Simulation summary

When an O atom (bonded to 2 In, 1 Ga and 1 Zn; 3.81 Å from the defect) at interstitial H (charge -1; as H on metal; nearest metals Zn at 1.6 Å, Ga at 1.8 Å, Ga at 2.7 Å, In at 3.1 Å and Ga at 3.3 Å) in amorphous InGaZnO4 is calculated with r²SCAN (remark: such values missed their lab check; a learned potential made the glass; usually not the lowest form at this charge), the oxygen-17 quadrupolar coupling C_Q is -3.38 MHz and the quadrupolar asymmetry parameter ηQ is 0.63.